Simulation summary

At the r2SCAN level, Hf<sub>6</sub>CuGa<sub>2</sub> [No. 189] shows a Hf–Cu nearest-neighbor distance of 2.62 Å and a Hf–Ga nearest-neighbor distance of 2.90 Å. At the r2SCAN level, Ta<sub>4</sub>ZnC<sub>2</sub>P [No. 187] shows a Ta–C nearest-neighbor distance of 2.16 Å, a Ta–P nearest-neighbor distance of 2.53 Å and a Ta–Zn nearest-neighbor distance of 2.83 Å. At the r2SCAN+rVV10 level, RbGeSbS4 [P21/c] shows a Ge–S nearest-neighbor distance of 2.16 Å, a Sb–S nearest-neighbor distance of 2.50 Å and a Rb–S nearest-neighbor distance of 3.27 Å. At the r2SCAN+rVV10 level, K3PaGe2Te6 [C2/m] shows a Pa–Te nearest-neighbor distance of 3.01 Å, a Ge–Te nearest-neighbor distance of 3.02 Å and a K–Te nearest-neighbor distance of 3.49 Å.